Computed values

| crystal | symmetry | theory | remark | result |
|---|---|---|---|---|
| SrBiO3 | R3, no. 146 | N12 | - | mean electronic relative permittivity 4.827; long-wavelength refractive index (mean over directions) 2.197; birefringence (extraordinary less ordinary index) 0.013 |
| Mg3ZnSe4 | Cmmm, no. 65 | PBEsol | doubtful | mean electronic relative permittivity 8.114; long-wavelength refractive index (mean over directions) 2.848 |
| Lu3ScC2F4 | Cm | r²SCAN | doubtful | mean electronic relative permittivity 5.881; long-wavelength refractive index (mean over directions) 2.425 |
| Cs2KLa3Te6 | C2/m, no. 12 | r²SCAN | - | mean electronic relative permittivity 5.447; long-wavelength refractive index (mean over directions) 2.334 |
| K2CN2 (potassium cyanamide) | C2/m, no. 12 | r²SCAN | - | mean electronic relative permittivity 2.621; long-wavelength refractive index (mean over directions) 1.619 |
| BaMg2P2O8 | R-3, no. 148 | LDA | - | mean electronic relative permittivity 2.880; long-wavelength refractive index (mean over directions) 1.697; birefringence (extraordinary less ordinary index) 0.000 |
| Hg2SiSeS3 | P1 | PBEsol | doubtful | mean electronic relative permittivity 8.315; long-wavelength refractive index (mean over directions) 2.884 |
| Rb2NbSeCl5 | I4mm, no. 107 | HLE16 | - | mean electronic relative permittivity 2.920; long-wavelength refractive index (mean over directions) 1.709 |
| Fr2NaGaCl3F3 | Fmm2, no. 42 | r²SCAN+D3(BJ)-ATM | - | mean electronic relative permittivity 2.559; long-wavelength refractive index (mean over directions) 1.600 |
| Al2CN2O2 | P6_3/mmc, no. 194 | HLE16 | - | mean electronic relative permittivity 2.988; long-wavelength refractive index (mean over directions) 1.728; birefringence (extraordinary less ordinary index) 0.176 |
| Ca4Mg2SSe5 | C2/m, no. 12 | r²SCAN | - | mean electronic relative permittivity 5.234; long-wavelength refractive index (mean over directions) 2.288 |
| Cd2Zn3Se4Te | Imm2, no. 44 | r²SCAN | doubtful | mean electronic relative permittivity 6.840; long-wavelength refractive index (mean over directions) 2.615 |